DFT results

DFT-LDA gives B3N2P (space group #187) a ΔH_f of -0.17 eV per atom.
PET-OMat-S (machine-learned potential) gives AlAs2Ga2Sb (space group #156) a ΔH_f of -0.28 eV per atom.